Formula, System, Theory, Remark, Electric quadrupole interaction constant C_Q(⁶⁷Zn) [MHz], Quadrupolar asymmetry
amorphous InGaZnO₄ cooled from the melt at 270 K/ps, "Zn atom (bonded to 4 O at 1.93 to 2.06 Å), quenched, defect-free, sample ID 6", r2SCAN meta-GGA, such values missed their lab check; a learned potential made the glass, 39.4, 0.20